2H-tungsten diselenide, +0.8% biaxial strain in the (0001) plane; PBE+D3(BJ); lowest zone-centre optic mode frequency (negative when imaginary): 25.58 cm-1; mean high-frequency relative permittivity: 13.13; n∞ (orientational average): 3.624; vs expt.: unstrained WSe2 (P63/mmc): refractive index 4.5 (at 589 nm, only one index listed)
bismuth chromite [R32], -1% uniaxial strain along [0001]; PET-OMat-S (machine-learned potential) (remark: without LO-TO splitting); top zone-centre optical mode: 588 cm-1
MoWS4 [P-6m2]; r2SCAN (remark: doubtful: it includes the strain energy of another functional's geometry); formation energy from the elements: -0.94 eV atom⁻¹
Ge2Ga2S5 [P-3m1]; LDA; formation energy from the elements: -0.56 eV atom⁻¹
rock-salt RbCl [Fm-3m]; GW (G₀W₀@PBE); theoretical Eg (direct): 7.853 eV; vs expt.: band gap 8.3 eV
Ge3Si [P3m1], +2.4% uniaxial strain along [1-100]; PBEsol; cell volume per atom: 22.5 Å3/atom
InB3N2P2 [Pmm2]; r2SCAN+D3(BJ) (remark: doubtful: the gap is so narrow that the bands may be crossed or inverted); theoretical electronic band gap: 0.14 eV
niobium dioxide [I41/amd], +1.5% uniaxial strain along [001]; PBEsol; density of states N(E) averaged over approximately EF ± 0.2 eV: 0.251 states/eV per atom; strain energy: 1.956 meV/atom; uniaxial normal stress (compression negative): 3.994 GPa
Hf2Zr2Se4Te3S, free-standing 2D crystal; PBEsol; a-axis lattice constant: 7.511 angstrom; lattice parameter b: 13.03 angstrom; ⟨dNN⟩: 2.664 angstrom; thickness between the outermost atoms: 3.439 angstrom; minimum first-shell distance around Hf: 2.513 angstrom; longest Hf bond length in the first coordination shell: 2.886 angstrom
TiYAl2O6 [P-3m1]; SevenNet-0 (machine-learned potential); bulk modulus B: 179 GPa
NiSi3P4 [I-42m]; GW (G₀W₀@PBEsol); theoretical electronic band gap: 0.49 eV
Sn3Ge2Si [Cm]; r2SCAN; cell volume per atom: 28.1 Å3/atom
MoRu11 [R32], +1% uniaxial strain along [1-100]; PBE; c-axis lattice parameter: 25.81 angstrom; crystallographic density Dx: 11.96 g/cm3; ⟨dNN⟩: 2.652 angstrom; minimum first-shell distance around Ru: 2.641 angstrom; longest Ru bond length in the first coordination shell: 2.762 angstrom; average lateral strain: -0.238 %
Ir2Al9 [P21/c], -1.2% uniaxial strain along [001]; r2SCAN+rVV10; theoretical electronic band gap: 0.00 eV
InGa3As3Sb [Amm2]; PBEsol; formation energy from the elements: -0.22 eV atom⁻¹
Sr2TiNbO6 [P4/mmm], +2.4% uniaxial strain along [110]; r2SCAN; theoretical electronic band gap: 0.00 eV